Calculated properties

When a (100) slab of Ni5Co4 in I4/mmm, no. 139 (film 11.0 angstroms in thickness) is calculated with SOGGA (remark: doubtful: it includes the strain energy of another functional's geometry), the surface energy is 2.9 J/m2.
We ran PBEsol+DMFT on gallium at the zinc position (Ga_Zn) in CrZnLa2O6 in R-3, no. 148 (1 of 4 replaced) and found that its largest lasting moment of a d shell in the paramagnet is 2.884 μB and its largest instantaneous moment of a d shell is 3.065 μB.
When a neutral aluminum vacancy (V_Al) (site 1 of 5) in Al10Cu3Ru2 in P-1, no. 2 (30-site supercell) is calculated with r2SCAN, the density of states within about 0.4 eV of the Fermi level is 0.415 states/eV per atom.
We ran r2SCAN+rVV10 on a (11-20) slab of Sc2SiS in R-3m, no. 166 (film 3.7 angstroms in thickness) and found that its electron affinity is 4.0 eV.
When C3N2H4I in C2/m, no. 12 is calculated with HSEsol, the electron effective mass is 1.65 m_e.
We ran HSE06+D3(BJ) on an atomically thin sheet of SnTaSe4 in C2/m, no. 12 (3 layers thick) (remark: doubtful) and found that its work function is 5.3 eV.
We ran SevenNet-l3i5 (machine-learned potential) on AuCoS2 in P63/mmc and found that its bulk modulus is 91 GPa.
We ran PBEsol on the (001) surface of Sc6Ru5Sn in Immm (6.8 Å film) and found that its surface energy is 2.2 J/m2.